Relaxed structures from a DFT study of interstitial H in amorphous In-Ga-Sn oxide (In:Ga:Sn = 4:1:1)

They can include metastable forms and reference structures, such as a clean host or a free molecule. Learned potentials proposed many of the starting structures, and made any amorphous part.

A periodic cell (Ga10HIn40O95Sn10, charge -1), relaxed in HSE06:
156
Lattice="12.6577 0 0 0 12.6577 0 0 0 12.6577" pbc="T T T"
O 5.435 1.944 0.11
O 1.499 10.826 0.468
Ga 3.034 11.93 0.513
O 2.701 1.079 0.633
O 0.81 7.455 0.58
Sn 1.074 2.359 0.665
O 11.171 10.993 0.715
In 7.137 0.803 0.899
O 12.366 0.931 0.95
O 12.622 4.082 1.014
O 10.053 8.122 1.032
O 3.995 8.688 0.954
O 6.552 6.631 1.054
Sn 3.973 2.748 1.217
O 9.133 0.099 1.327
In 6.995 4.485 1.421
Ga 11.794 7.625 1.426
In 9.219 10.561 1.364
In 1.959 8.983 1.499
O 4.881 4.513 1.567
In 4.502 6.615 1.635
O 7.388 9.419 1.589
O 4.413 11.48 1.597
O 10.235 2.55 1.739
Sn 12.634 11.791 1.809
O 8.804 5.421 1.896
O 7.46 2.604 2.047
In 8.238 7.477 1.992
In 10.598 4.45 2.271
O 12.593 9.144 2.289
In 5.368 9.602 2.324
O 2.139 3.074 2.352
In 1.19 5.052 2.507
O 11.869 6.157 2.559
O 2.711 6.427 2.745
O 1.709 11.9 2.737
O 6.598 0.131 2.819
O 4.542 1.834 2.922
In 9.951 1.007 3.113
Ga 4.799 12.468 3.09
O 5.152 7.788 3.499
O 2.74 9.24 3.477
O 9.15 10.501 3.484
O 11.584 12.371 3.471
H 0.902 1.269 3.577
In 6.66 2.135 3.864
Ga 12.446 8.778 4.046
O 5.428 10.826 4.018
In 2.609 1.942 4.125
O 6.444 4.344 4.144
O 8.107 7.343 4.089
O 10.77 8.076 4.286
O 0.438 4.616 4.362
O 10.08 4.73 4.373
In 7.46 11.436 4.369
O 8.414 0.823 4.525
O 11.121 2.181 4.497
In 2.345 11.002 4.451
O 3.678 0.139 4.562
In 3.045 7.515 4.591
Ga 9.294 9.103 4.747
Ga 12.443 0.93 4.805
In 8.169 5.326 4.819
In 11.664 6.042 4.905
O 0.793 7.491 4.947
O 0.394 10.254 4.858
O 3.068 3.654 5.191
In 6.305 7.879 5.324
In 4.852 4.508 5.46
O 7.62 9.526 5.481
O 6.059 1.788 5.824
O 1.24 1.759 5.893
Ga 10.342 3.136 5.888
O 4.44 6.54 5.886
O 8.438 3.523 6.197
In 1.11 3.865 6.187
O 10.224 10.1 6.221
Ga 11.948 10.75 6.17
In 4.864 0.076 6.374
O 2.813 11.32 6.427
O 6.911 11.998 6.394
O 12.397 12.456 6.351
In 8.053 1.234 6.617
O 11.554 4.319 6.617
O 7.322 6.245 6.572
O 11.387 7.135 6.777
O 2.559 8.478 6.772
O 10.121 1.591 6.926
O 1.287 5.868 7.011
O 5.377 8.855 7.04
Sn 0.686 7.799 7.074
O 5.211 4.105 7.443
In 1.572 0.318 7.497
O 12.425 9.545 7.565
O 3.619 1.081 7.685
In 6.855 10.333 7.674
In 7.233 4.376 7.765
Sn 3.484 9.959 7.805
In 4.595 7.01 8.106
O 8.408 8.995 8.053
Sn 10.416 9.318 8.112
O 1.831 3.542 8.199
In 10.978 5.671 8.162
O 4.941 11.343 8.156
In 3.768 2.979 8.497
In 10.636 0.47 8.573
O 8.497 0.604 8.6
O 12.634 1.022 8.732
O 9.039 5.226 8.679
In 8.134 7.142 8.796
O 2.265 11.198 8.943
Sn 1.386 5.36 8.954
O 0.667 7.309 9.112
O 10.61 11.035 9.074
O 3.343 5.711 9.186
O 10.292 7.68 9.247
O 6.263 6.45 9.303
O 3.982 8.696 9.285
O 12.179 4.694 9.436
O 7.411 3.319 9.534
O 7.335 10.934 9.697
In 4.063 12.512 9.767
O 5.879 0.909 10.054
O 2.576 1.232 10.073
O 4.523 3.502 10.343
Sn 7.8 0.145 10.377
Ga 0.793 1.129 10.359
In 8.727 4.474 10.709
In 1.531 10.665 10.848
O 9.983 0.293 10.898
Sn 6.179 2.693 11.028
O 8.474 6.645 11.021
O 0.181 12.147 11.027
O 1.377 5.599 11.063
O 11.94 9.151 11.113
In 3.404 4.997 11.247
Sn 0.528 7.525 11.187
In 11.002 11.093 11.231
O 2.081 8.755 11.284
In 4.14 8.84 11.402
O 6.21 8.753 11.428
Ga 7.341 10.148 11.383
O 0.28 2.487 11.469
In 12.139 4.464 11.542
In 6.433 6.613 11.533
In 10.071 7.97 11.465
O 3.609 11.21 11.457
O 7.924 1.745 11.721
O 10.25 3.567 11.653
O 11.513 6.485 11.782
O 9.151 9.87 11.762
O 6.915 4.454 11.92
O 4.372 6.62 11.996
O 7.183 11.833 12.135
In 10.173 1.608 12.559
O 2.679 3.639 12.621

A periodic cell (Ga10HIn40O95Sn10, charge -1), relaxed in r2SCAN:
156
Lattice="12.6577 0 0 0 12.6577 0 0 0 12.6577" pbc="T T T"
O 5.394 1.914 0.139
O 2.765 3.725 0.12
O 12.374 0.825 0.234
Ga 3.124 12.149 0.188
O 10.941 10.943 0.55
O 1.645 10.958 0.493
O 0.896 7.177 0.646
In 7.109 0.788 0.904
Sn 1.062 2.359 0.866
O 6.657 6.585 0.949
O 4.071 8.633 0.877
O 10.033 7.937 0.988
O 2.707 1.146 1.062
O 12.611 4.063 1.076
In 8.998 10.66 1.229
In 1.982 8.943 1.262
O 9.127 0.159 1.405
Sn 4.023 2.826 1.38
In 7.077 4.422 1.376
Ga 11.793 7.501 1.362
O 4.423 11.616 1.406
O 7.255 9.442 1.515
In 4.589 6.631 1.575
Sn 12.528 11.745 1.556
O 5.015 4.554 1.652
O 10.403 2.436 1.79
In 8.219 7.54 1.933
O 7.515 2.553 2.074
O 12.631 9.046 2.11
O 8.728 5.348 2.282
In 5.24 9.739 2.279
In 1.213 5.209 2.408
O 2.361 3.387 2.526
In 10.636 4.327 2.466
O 11.801 6.115 2.592
O 2.82 6.464 2.727
O 6.506 0.084 2.807
O 0.49 1.623 2.805
Ga 4.597 12.58 2.986
O 4.609 1.889 3.107
In 9.937 0.946 3.24
H 12.406 2.134 3.183
O 2.728 9.338 3.274
O 9.024 10.601 3.388
O 5.18 7.889 3.466
O 2.925 0.045 3.841
In 6.626 2.13 3.918
Ga 12.514 8.941 3.91
O 8.157 7.548 4.026
In 2.269 1.976 4.071
O 6.414 4.303 4.149
O 5.106 10.982 4.056
O 10.829 8.245 4.194
O 0.493 4.731 4.341
O 11.048 2.455 4.428
In 7.309 11.494 4.362
In 8.117 5.458 4.549
In 3.061 7.615 4.473
O 11.175 12.437 4.524
O 8.318 0.888 4.577
O 10.078 4.897 4.557
Ga 9.245 9.188 4.623
In 2.519 10.864 4.605
O 0.451 10.46 4.717
In 11.71 6.228 4.85
O 0.815 7.625 4.857
In 4.723 4.523 5.294
In 6.299 7.912 5.297
O 7.521 9.638 5.423
O 3.065 3.375 5.495
Ga 11.829 1.133 5.625
Ga 11.705 11.05 5.733
O 4.37 6.568 5.796
O 0.96 1.703 5.852
O 5.943 1.817 5.947
Ga 10.282 3.402 5.872
O 10.149 10.132 6.089
O 8.419 3.393 6.239
In 1.046 3.92 6.174
O 7.302 6.245 6.368
O 2.559 8.823 6.447
O 3.16 11.594 6.421
O 6.963 12.064 6.458
In 4.925 0.159 6.673
In 8.157 1.263 6.664
O 11.614 4.416 6.653
O 11.399 7.249 6.761
O 10.477 1.664 6.861
O 12.284 12.319 6.932
O 1.415 5.999 6.967
Sn 0.767 7.924 7.011
O 5.42 8.827 7.072
O 5.198 4.368 7.321
O 12.465 9.611 7.384
In 7.002 10.304 7.612
In 1.546 0.262 7.682
In 7.233 4.449 7.67
Sn 3.643 9.925 7.768
O 8.488 8.864 7.856
Sn 10.531 9.22 7.9
In 4.65 6.83 8.015
O 3.56 1.105 8.118
O 1.752 3.538 8.148
In 11.002 5.772 8.175
In 3.78 3.226 8.283
O 5.075 11.283 8.262
In 10.892 0.318 8.608
O 8.735 0.68 8.57
O 9.056 5.174 8.584
Sn 1.388 5.388 8.918
In 8.205 7.136 8.851
O 2.356 11.148 8.866
O 10.485 10.879 9.006
O 0.166 1.11 9.073
O 3.406 5.497 9.12
O 0.746 7.362 9.103
O 6.338 6.306 9.191
O 10.338 7.644 9.226
O 3.798 8.467 9.163
O 7.32 3.263 9.424
O 12.18 4.744 9.437
O 7.458 10.924 9.63
In 4.145 12.429 9.863
O 5.981 0.779 10.077
Sn 7.962 0.105 10.339
O 4.403 3.235 10.293
In 8.77 4.268 10.586
In 1.686 10.656 10.822
O 0.016 11.763 10.786
O 10.007 0.177 10.87
Ga 0.635 0.883 10.874
Sn 6.152 2.6 10.992
O 1.446 5.56 11.012
O 8.525 6.44 10.969
O 2.46 0.278 11.135
O 6.271 8.608 11.138
In 10.865 10.817 11.11
In 3.425 4.849 11.23
Sn 0.565 7.417 11.222
In 4.19 8.718 11.296
O 11.915 8.934 11.285
Ga 7.326 10.063 11.276
O 3.907 10.878 11.35
In 6.475 6.483 11.447
O 0.747 2.631 11.473
In 12.201 4.337 11.53
In 10.084 7.776 11.469
O 2.077 8.727 11.489
O 10.31 3.392 11.572
O 7.937 1.704 11.703
O 9.075 9.62 11.658
O 6.935 4.343 11.873
O 11.556 6.324 11.862
O 4.419 6.524 11.909
O 7.395 11.712 12.176
In 10.217 1.476 12.58

A periodic cell (Ga10HIn40O95Sn10, charge -1), relaxed in HSE06:
156
Lattice="12.6577 0 0 0 12.6577 0 0 0 12.6577" pbc="T T T"
O 5.421 1.952 0.145
O 2.796 3.716 0.095
O 12.36 0.843 0.242
Ga 3.104 12.141 0.191
O 1.639 10.945 0.499
O 0.832 7.24 0.608
O 10.907 10.927 0.558
In 7.132 0.833 0.911
Sn 1.07 2.368 0.864
O 4.046 8.628 0.892
O 2.705 1.154 1.043
O 6.646 6.598 0.95
O 10.04 7.857 0.96
O 12.646 4.076 1.06
In 8.962 10.721 1.235
In 1.964 8.949 1.276
O 9.147 0.202 1.42
Sn 4.03 2.834 1.368
In 7.059 4.436 1.368
Ga 11.79 7.531 1.413
O 4.405 11.604 1.402
O 7.265 9.448 1.51
In 4.576 6.635 1.58
Sn 12.5 11.747 1.554
O 5.009 4.567 1.672
O 10.402 2.469 1.801
In 8.217 7.551 1.912
O 7.507 2.584 2.087
O 12.633 9.047 2.159
O 8.704 5.354 2.278
In 5.248 9.732 2.264
In 1.21 5.179 2.446
O 2.368 3.38 2.505
In 10.604 4.357 2.456
O 11.805 6.103 2.6
O 2.786 6.482 2.713
O 6.525 0.094 2.785
O 0.506 1.643 2.806
Ga 4.619 12.577 2.964
O 4.62 1.884 3.069
H 12.419 2.14 3.183
In 9.94 0.974 3.258
O 2.707 9.339 3.302
O 9.001 10.602 3.388
O 5.161 7.892 3.473
O 2.967 0.06 3.866
In 6.616 2.127 3.915
O 8.141 7.549 3.997
Ga 12.508 8.928 3.953
O 5.156 10.978 4.009
In 2.279 1.982 4.061
O 6.416 4.287 4.193
O 10.819 8.237 4.202
O 11.045 2.441 4.446
O 0.488 4.722 4.36
In 7.305 11.491 4.361
In 8.106 5.473 4.526
In 3.053 7.613 4.479
O 11.177 12.442 4.528
O 8.313 0.886 4.576
O 10.056 4.886 4.555
Ga 9.238 9.188 4.618
In 2.479 10.892 4.579
O 0.44 10.452 4.746
In 11.706 6.199 4.86
O 0.815 7.612 4.871
In 4.726 4.529 5.322
In 6.295 7.918 5.292
O 3.054 3.403 5.442
O 7.526 9.622 5.423
Ga 11.838 1.13 5.634
Ga 11.69 11.061 5.739
O 4.366 6.564 5.808
O 0.968 1.7 5.855
O 5.931 1.752 5.916
Ga 10.268 3.381 5.879
O 10.152 10.12 6.095
In 1.051 3.908 6.185
O 8.421 3.353 6.281
O 7.302 6.239 6.346
O 3.192 11.537 6.393
O 2.548 8.773 6.498
O 6.964 12.038 6.46
In 4.916 0.129 6.665
In 8.148 1.236 6.662
O 11.605 4.375 6.656
O 11.42 7.192 6.744
O 10.474 1.627 6.865
O 12.299 12.314 6.937
O 1.401 5.975 6.97
Sn 0.752 7.897 7.019
O 5.411 8.84 7.058
O 5.228 4.288 7.317
O 12.439 9.57 7.392
In 6.985 10.302 7.625
In 1.533 0.269 7.71
In 7.248 4.449 7.669
Sn 3.627 9.929 7.761
O 8.478 8.893 7.899
Sn 10.519 9.243 7.918
In 4.651 6.878 8.027
O 3.555 1.087 8.11
O 1.797 3.542 8.143
In 11.022 5.747 8.172
In 3.803 3.207 8.308
O 5.06 11.283 8.262
In 10.875 0.325 8.609
O 8.718 0.683 8.581
O 9.067 5.18 8.582
In 8.222 7.133 8.835
Sn 1.419 5.388 8.911
O 2.346 11.156 8.852
O 10.493 10.898 9.013
O 0.148 1.082 9.095
O 3.429 5.517 9.106
O 0.762 7.35 9.092
O 6.345 6.346 9.174
O 10.339 7.638 9.182
O 3.828 8.503 9.17
O 7.328 3.293 9.445
O 12.226 4.719 9.401
O 7.432 10.948 9.647
In 4.153 12.422 9.866
O 5.976 0.785 10.113
O 4.429 3.263 10.297
Sn 7.965 0.113 10.355
In 8.775 4.292 10.592
In 1.692 10.657 10.813
O 0.021 11.75 10.834
O 10 0.184 10.885
Ga 0.631 0.87 10.893
Sn 6.166 2.616 10.996
O 1.469 5.574 10.995
O 8.52 6.453 10.951
O 2.461 0.268 11.127
In 10.86 10.818 11.12
In 3.435 4.869 11.225
Sn 0.554 7.424 11.196
O 6.255 8.63 11.183
O 11.898 8.932 11.237
In 4.18 8.728 11.305
Ga 7.343 10.064 11.279
O 3.894 10.879 11.342
In 6.481 6.509 11.445
In 10.1 7.765 11.449
O 0.749 2.62 11.483
In 12.222 4.329 11.498
O 2.071 8.729 11.454
O 10.317 3.4 11.556
O 9.084 9.594 11.623
O 7.936 1.708 11.705
O 11.562 6.298 11.724
O 6.946 4.361 11.879
O 4.433 6.53 11.906
O 7.441 11.708 12.203
In 10.235 1.501 12.585

A periodic cell (Ga10In40O95Sn10), relaxed in r2SCAN:
155
Lattice="12.6577 0 0 0 12.6577 0 0 0 12.6577" pbc="T T T"
O 5.373 1.938 0.145
Ga 3.236 12.147 0.153
O 2.769 4.159 0.494
O 10.989 10.908 0.61
O 0.935 7.15 0.656
O 1.76 11.011 0.671
O 2.767 1.208 0.838
Sn 12.617 11.926 0.814
In 7.041 0.712 0.901
O 4.061 8.586 0.899
Sn 0.925 2.207 0.98
O 6.65 6.539 0.978
O 10.033 7.961 1.024
O 12.535 3.95 1.123
In 1.981 8.918 1.301
In 9.031 10.588 1.29
O 9.081 0.082 1.365
Sn 3.97 2.824 1.394
In 7.105 4.383 1.407
Ga 11.804 7.45 1.359
O 4.53 11.612 1.36
O 7.271 9.4 1.534
In 4.564 6.532 1.577
O 10.296 2.426 1.727
O 5.062 4.471 1.82
O 7.481 2.483 2.042
In 8.227 7.48 1.957
O 12.633 9.034 2.083
O 0.301 0.65 2.201
In 1.25 5.111 2.334
O 8.748 5.298 2.341
In 5.258 9.658 2.291
O 2.028 3.027 2.575
In 10.695 4.225 2.586
O 11.825 6.066 2.578
O 2.853 6.326 2.79
O 6.483 0.088 2.857
Ga 4.601 12.499 2.987
O 4.536 1.862 3.128
In 9.977 0.937 3.167
O 2.747 9.271 3.289
O 9.049 10.579 3.415
O 5.188 7.822 3.489
O 2.901 12.588 3.762
In 6.625 2.105 3.899
Ga 12.528 8.95 3.882
O 8.176 7.544 4.049
O 5.119 10.91 4.042
In 2.476 1.869 4.214
O 6.47 4.254 4.21
O 10.854 8.236 4.194
O 0.545 4.779 4.336
O 11.034 2.514 4.376
In 7.332 11.482 4.365
O 8.352 0.875 4.543
In 3.072 7.544 4.48
O 11.179 12.457 4.473
O 10.112 4.943 4.628
In 8.143 5.453 4.567
Ga 9.262 9.161 4.64
In 2.543 10.777 4.643
O 0.453 10.489 4.655
In 11.752 6.259 4.83
O 0.834 7.653 4.872
In 4.797 4.53 5.35
In 6.304 7.902 5.313
O 7.536 9.63 5.436
Ga 11.856 1.168 5.525
O 3.115 3.404 5.498
Ga 11.707 11.083 5.667
O 0.997 1.703 5.789
O 5.949 1.817 5.931
Ga 10.317 3.421 5.886
O 4.382 6.56 5.853
In 1.085 3.945 6.144
O 10.19 10.131 6.083
O 8.457 3.392 6.273
O 7.289 6.231 6.377
O 2.593 8.87 6.411
O 3.189 11.633 6.412
O 6.974 12.062 6.452
In 8.177 1.27 6.612
In 4.962 0.174 6.71
O 11.666 4.402 6.688
O 10.524 1.657 6.815
O 11.426 7.262 6.788
O 12.308 12.342 6.871
O 1.47 6.021 6.987
Sn 0.809 7.935 7.014
O 5.45 8.831 7.102
O 5.208 4.349 7.388
O 12.527 9.619 7.391
In 1.565 0.209 7.634
In 7.048 10.293 7.594
In 7.254 4.446 7.68
O 8.547 8.859 7.828
Sn 3.695 9.907 7.763
Sn 10.597 9.183 7.874
O 3.548 1.115 8.127
O 1.736 3.533 8.138
In 4.653 6.797 8.061
In 11.022 5.768 8.189
O 5.09 11.29 8.281
In 3.765 3.244 8.362
In 10.857 0.305 8.527
O 8.724 0.676 8.527
O 9.065 5.198 8.587
O 2.339 11.113 8.807
Sn 1.385 5.386 8.933
In 8.218 7.159 8.855
O 10.6 10.865 8.982
O 0.16 0.902 9.134
O 0.756 7.367 9.127
O 3.403 5.461 9.172
O 6.356 6.325 9.218
O 3.788 8.459 9.179
O 10.355 7.647 9.254
O 7.31 3.293 9.453
O 12.185 4.741 9.478
O 7.505 10.885 9.611
In 4.166 12.457 9.846
O 5.976 0.833 10.025
Sn 7.922 0.097 10.296
O 4.335 3.209 10.402
In 8.772 4.322 10.58
In 1.743 10.667 10.735
O 9.941 0.115 10.844
Ga 0.691 1.027 10.871
Sn 6.147 2.631 11.015
O 1.429 5.58 11.027
O 8.523 6.473 10.986
O 2.43 0.216 11.056
In 10.814 10.799 11.072
Sn 0.559 7.432 11.242
O 6.263 8.615 11.17
In 3.358 4.831 11.319
In 4.181 8.688 11.328
O 11.881 8.934 11.297
Ga 7.307 10.076 11.292
O 3.918 10.886 11.341
O 0.081 11.687 11.285
O 1.052 2.746 11.545
O 10.329 3.413 11.491
In 6.475 6.485 11.471
In 10.079 7.776 11.508
O 2.054 8.779 11.528
In 12.246 4.314 11.582
O 7.917 1.691 11.696
O 9.066 9.667 11.742
O 6.952 4.349 11.9
O 11.567 6.326 11.937
O 4.423 6.511 11.917
O 7.253 11.75 12.098
O 12.143 1.071 12.474
In 10.008 1.553 12.501
